Simulation summary

crystal & space group & method & bulk modulus B [GPa] \\
\hline
PdPbF$_6$ & R$\bar{3}$, rhombohedral & r²SCAN+rVV10 & 30 \\